DFT results

* the gas-phase dissociative electron attachment e⁻ + Co(CO)2(NO)(OH2) → Co(CO)2(OH2) + NO⁻: PBE0-D3(BJ)//ωB97X-D3(BJ) (remark: not checked against measurements) thermochemical reaction threshold ΔE(0 K) 1.71 eV
* reaction SO2F2(g) + e⁻ → SO2F(g) + F⁻(g): CCSD(T)//ωB97X-D3(BJ) (remark: not checked against measurements) thermochemical reaction threshold ΔE(0 K) 1.20 eV
* gas-phase dissociative electron attachment e⁻ + TiCp(NH2)3 → Ti(NH2)3 + Cp⁻: PBE0-D3(BJ)//ωB97X-D3(BJ) (remark: not checked against measurements) thermochemical reaction threshold ΔE(0 K) 1.47 eV
* gas-phase dissociative ionization e⁻ + BMe2(NCO) → BMe(NCO) + CH3⁺ + 2 e⁻: ωB97M-V//ωB97X-D3(BJ) (remark: not checked against measurements) thermochemical reaction threshold ΔE(0 K) 14.18 eV